{"formula": "product-side complex on the gas-phase ligand-exchange pathway from TiHCl3 + SiH4 to TiH2Cl2 + SiH3Cl", "case": "spin multiplicity 1", "xc": "r2SCAN-D4//ωB97X-D3(BJ)", "remark": "not checked against measurements", "relative enthalpy ΔH at 298 K (isolated reactants taken as zero) [kJ mol⁻¹]": 88.6}
{"formula": "hydrolysis of the Si–H bond of the silicon cluster model Si(SiH3)3-H in water", "case": "with 1 more explicit water, in pure H2O, direct path bypassing any adduct", "xc": "LC-ωPBE-D3(BJ)/SMD//B3LYP-D4", "remark": "this method missed its lab check", "G(reactant complex) − G(separated reactants) at 25 °C [kJ mol⁻¹]": 19.6, "ΔGTS relative to the free reactants at 25 °C (Si–O formed, Si–H broken, 2 H transferred) [kJ mol⁻¹]": 181.2, "G(product complex) − G(separated reactants) at 25 °C [kJ mol⁻¹]": -15.3}